First-principles data

Crystal, Space group, Case, Method, Remark, Result, observed
Ta6Zn7, R-3m, -, r²SCAN+D3(BJ)+SOC, -, density of states within about 0.4 eV of the Fermi level 0.497 states/eV per atom, -
IrSiTe, P21/c, "(100) surface, 17.3 Å film", DFT-PBEsol, -, calculated smallest direct gap 0.629 eV, -
Nb2Sn2Te5SSe2, Cm, -, r²SCAN+rVV10, -, volume 28.7 Å³/atom, -
Sn2Te3, R-3m, "sheet, 1 layer", r²SCAN+rVV10, doubtful, density of states within about 0.2 eV of the Fermi level 0.474 states/eV per atom, -
Ca2MgS3, P-3m1, -, DFT-PBEsol, -, lowest optical phonon at the zone centre (negative if imaginary) 128.2 cm⁻¹, -
Ca2AgCu3P4, P-4m2, "Sb substitutional on P (site 3 of 3), 12.5% Sb", DFT-PBEsol, doubtful, extinction coefficient at 589 nm 2.117, -
PbClI, P4/nmm, "(100) surface, 9.5 Å film", HISS+SOC, -, ionization energy 7.20 eV, -
La2ZnGe, Fm-3m, "neutral La vacancy, 32-atom cell, from the pure elements", DFT-PBEsol, -, formation energy 1.83 eV, -
Hf2Ge, I4/mcm, -, r²SCAN-L, doubtful: it includes the strain energy of another functional's geometry, formation energy -0.64 eV/atom, -
Sc3P, Pnma, "Hf substituting for Sc (3-fold site), 1 in 24", r²SCAN-L, -, density of states within about 0.4 eV of the Fermi level 0.984 states/eV per atom, -
AuCuSn2, P-3m1, "(10-10) surface, 7.3 Å film", HSEsol, -, calculated band gap 0.00 eV, -
Fe5C2(0 0 1) surface, C2/c, 7.3 Å film, DFT-HSE06, doubtful, work function 4.13 eV, -
TaW2Mo5, I4/mmm, -, DFT-PBEsol, -, density of states within about 0.4 eV of the Fermi level 0.493 states/eV per atom, -
Pt3Se4Te2, R3, "Br substitutional on Te (site 2 of 2), 1 in 8", DFT-r2SCAN, doubtful: it includes the strain energy of another functional's geometry, substitution energy 0.56 eV, -
ZrNi3Ge2Si2, Pm, "neutral missing Ge atom (10-fold site), 32-atom cell, from the pure elements", SevenNet-l3i5 (machine-learned potential), doubtful: it relaxed to a cell whose proportions differ from the given one's by over 8%, formation energy 0.56 eV, -
Nb3Mo3CN5, P3m1, "Si substitutional on C, 1 in 4", DFT-PBEsol, -, substitution energy 3.81 eV, -
chalcopyrite copper aluminum ditelluride, -, "Ti substitutional on Al, 1 in 8", DFT-HSE06, -, calculated widest gap near the Fermi level 1.422 eV; calculated gap between filled and empty levels 1.422 eV; net spin moment of the cell 1 μB; largest spin moment on one atom 0.930 μB, "undoped CuAlTe2 (chalcopyrite, I-42d): band gap = 2.06 eV (300 K)"
Ru2PtGa3, P4/mmm, "Mn substitutional on Ru, 1 in 8", MACE-MPA-0 (machine-learned potential), -, substitution energy 0.40 eV, -
La3MoO6, R-3, "neutral La vacancy, 40-atom cell, from the pure elements", DFT-r2SCAN, not the ground state, formation energy 5.10 eV, -
NbMo2C3, P-62c, -, DFT-HSE06, -, density of states within about 0.4 eV of the Fermi level 0.365 states/eV per atom; shear modulus (Hill average) 213.1 GPa; Young's modulus (Hill average) 532.8 GPa; highest zone-centre vibration of the computed cell 740.3 cm⁻¹; energy of mixing from MoC and NbC in the P-6m2 structure 12.47 meV/atom; Poisson's ratio (Hill average) 0.250, -
VIr6Rh, P4/mmm, "neutral antisite vanadium on the Ir sublattice (next to 8 Ir, 2 Rh and 2 V), 32-atom cell", HISS, -, density of states within about 0.4 eV of the Fermi level 0.574 states/eV per atom, -
Sr3Mg2Al4, C2/m, -, DFT-PBEsol, without LO-TO splitting, highest zone-center phonon frequency 281 cm-1, -
orthorhombic PtSi, Pnma, "Mg substituting for Pt, 1 in 16", DFT-HSE06, -, density of states within about 0.4 eV of the Fermi level 0.200 states/eV per atom, -
ZrTiSn, P4/nmm, -, v2-sregTM, -, density of states within about 0.2 eV of the Fermi level 0.966 states/eV per atom, -
YPdAs, P4/nmm, "Sb substitutional on As, 1 in 8", DFT-HSE06, -, density of states within about 0.4 eV of the Fermi level 0.070 states/eV per atom, -
Ga4N2PAs, Amm2, "Si substitutional on As, 1 in 6", DFT-PBEsol, doubtful, substitution energy 1.03 eV, -
Na2LaYSe4, P2/m, "neutral missing Na atom (site 2 of 2), 32-atom cell, from the pure elements", DFT-HSE06, doubtful: it includes the strain energy of another functional's geometry, formation energy 3.87 eV, -
La2CoNiO5, P-1, -, HISS, -, calculated band gap 3.29 eV, -
WMo3, Pm-3n, "neutral H interstitial, 32-atom cell", HISS, -, density of states within about 0.4 eV of the Fermi level 0.352 states/eV per atom, -
AmI2, P21/c, -, DFT-r2SCAN, -, calculated band gap 0.76 eV, -
B2 ScZn, Pm-3m, "(110) surface, 4.7 Å film", DFT-HSE06, -, density of states within about 0.2 eV of the Fermi level 1.065 states/eV per atom, -
Sc5ZrRu6(0 0 1) surface, Immm, 13.5 Å film, DFT-PBEsol, -, surface energy 2.05 J/m2, -